Compound & Space group & Theory & Mixing enthalpy with respect to R3c LiNbO$_3$ and R3c NaNbO$_3$ [meV/atom] \\
\hline
rhombohedral sodium lithium niobium oxide (NaLiNb$_2$O$_6$) & No. 146 & AM05 & 15.82 \\